DFT results

YGaAl6N8 (space group P-42m), neutral Al vacancy (site 2 of 3), 32-atom cell
functional: r²SCAN
total spin magnetic moment of the cell: 3 Bohr magnetons
largest atomic spin magnetic moment: 0.525 Bohr magnetons

Li2AgMnCl6 (space group P1), neutral Cl self-interstitial (Cl_i), supercell of 30 atoms
functional: r²SCAN
total spin magnetic moment of the cell: 11 Bohr magnetons
largest atomic spin magnetic moment: 3.781 Bohr magnetons

scrutinyite (PbO2), Sc-on-Pb substitution (Sc_Pb), on 1 of 8 sublattice sites
functional: r2SCAN+rVV10
total spin magnetic moment of the cell: 1 Bohr magnetons
largest atomic spin magnetic moment: 0.476 Bohr magnetons

triclinic CuWO4 (space group P-1), Sc-on-W substitution (Sc_W), on 1 of 4 sublattice sites
functional: r2SCAN+D3(BJ)
remark: not the ground state
total spin magnetic moment of the cell: 3 Bohr magnetons
largest atomic spin magnetic moment: 1.003 Bohr magnetons